| compound | system | theory | remark | calculated band gap of the slab (before the kick) [eV] |
|---|---|---|---|---|
| OH + H on Si(100)-(2×1), one each per dimer, OH same-side along the row | recoil ejection of H from the surface, H bonded to 1 surface Si atom and 0.64 Å lower than the highest atom, initial velocity along the outward normal, 1.18 nm² supercell, T = 0 K | r2SCAN meta-GGA | on a coarse k-mesh that may miss the band edges | 1.58 |
| MgO(100) after 8.5 per nm² O-to-2 F replacements on the bare surface | recoil ejection of MgF4 from the surface, kick along the outward normal to the group MgF4 as a whole with ligands that it shared with its neighbours, which has 1 Mg-O and 6 F-Mg bonds to the surface and whose Mg is outermost, 1.41 nm² cell at 0 K | r2SCAN meta-GGA | on a coarse k-mesh that may miss the band edges | 4.46 |